DFT results

[r2SCAN+D4] NiAs-type titanium monoselenide, (10-11) surface: specific surface energy = 1.01 J m⁻²
[HSE06] RaHfSe3 in C2/m: calculated direct band gap = 0.57 eV, calculated electronic band gap Eg with SOC included = 0.38 eV
[r²SCAN] Ta2Hf3Si3B in P6_3/mcm, (21-30) surface: specific surface energy = 2.41 J m⁻²
[r²SCAN] Ta5TmB12 in R-3m: α²F-weighted log-average phonon energy from r2SCAN = 25.7 meV, r2SCAN London penetration depth λL in the clean limit = 37 nm, ξ_clean (r²SCAN) = 155 nm, r2SCAN superconducting gap anisotropy on the Fermi surface = 38 %, r2SCAN product λ⟨ω²⟩ of EPC constant and mean square phonon frequency = 1279 meV²
[r²SCAN] Ti2BS in P6_3/mmc: magnetic moment = 0.00 μB per atom
[r2SCAN+U] Ti4Ni15O24 in P-3m1: ρ = 5.57 g/cc, ΔE vs. competing phases = -4 meV per atom
[r²SCAN] Sm4Ti3O12 in R-3, (01-12) surface: specific surface energy = 1.22 J m⁻²
[Kwant, on bands from HSE06 with spin-orbit coupling] In7GaSe8 in R3m, donors: 5, acceptors: 5, bias: 0.3: tunnelling current density under 0.3 V reverse bias = 5.7 log₁₀ of A/cm², zero-bias tunneling resistance = -5.6 log₁₀ of Ω cm², peak forward tunneling current density = 4.1 log₁₀ of A/cm²